Calculated properties

Crystal & Symmetry & System & Method & Remark & Surface formation energy [J/m^2] \\
\hline
half-Heusler PdScSb(310) & F-43m, no. 216 & - & DFT (r2SCAN) & - & 1.37 \\
NbBe$_8$Cd$_{15}$O$_{24}$(13-1) & P1, no. 1 & - & DFT (r2SCAN) & - & 0.75 \\
In$_3$Ni$_2$(10-10) & P-3m1, no. 164 & NM calculation & DFT (r2SCAN) & - & 1.19 \\
Sr4Ca11ZnO16 & I4/mmm & (001) surface & DFT (r2SCAN) & - & 0.62 \\
PdLiTe(111) & F-43m, no. 216 & alternative termination & DFT (r2SCAN) & - & 0.66 \\
Hf3IrN & Cmcm & (011) surface & DFT (r2SCAN) & - & 2.20 \\
Ga$_4$As$_3$N(110) & P-43m, no. 215 & - & r2SCAN+rVV10 & - & 0.69 \\
Zr$_4$PbS$_8$(0001) & R-3m, no. 166 & - & r2SCAN+rVV10 & - & 0.29 \\
lanthanum dititanate pyrochlore(211) & - & - & r2SCAN+rVV10 & - & 1.64 \\
Al$_4$YGd(100) & F-43m, no. 216 & - & DFT (r2SCAN) & - & 1.45 \\
Ru$_2$TaSc(211) & Fm-3m, no. 225 & - & r2SCAN+rVV10 & - & 3.11 \\
ZnNi$_3$Ti$_2$(10-12) & P6$_3$/mmc, no. 194 & - & DFT (r2SCAN) & - & 2.06 \\
antiperovskite InLu$_3$N(210) & - & - & DFT (r2SCAN) & - & 1.60 \\
Nb$_5$Sb$_4$(120) & I4/m, no. 87 & - & DFT (r2SCAN) & - & 0.95 \\
BaLaCuS3 & Pnma & (101) surface & r2SCAN+rVV10 & - & 0.72 \\
Ba6Al2O8(O2) & I4/m & (101) surface & r2SCAN+rVV10 & - & 0.61 \\
ZnPt$_6$Sb(110) & Fm-3m, no. 225 & - & DFT (r2SCAN) & - & 1.53 \\
NiMg$_6$(100) & P-1, no. 2 & NM calculation & DFT (r2SCAN) & - & 0.78 \\
Zn$_{16}$AuY$_2$(01-11) & R3m, no. 160 & - & DFT (r2SCAN) & - & 1.24 \\
Bi$_{16}$HfO$_{40}$S$_7$(1-10) & P1, no. 1 & - & DFT (r2SCAN) & - & 0.50 \\
Ga$_5$Ba$_6$N(01-12) & R-3c, no. 167 & - & DFT (r2SCAN) & - & 0.57 \\
HgAg$_2$Se$_2$(001) & P2$_1$/c, no. 14 & - & r2SCAN+rVV10 & perhaps lowered by a distortion & 0.42 \\
Sc$_2$CdSe$_4$(111) & Fd-3m, no. 227 & - & DFT (r2SCAN) & - & 0.68 \\
CdZn3Se4 & I-42m & (110) surface & DFT (r2SCAN) & - & 0.40 \\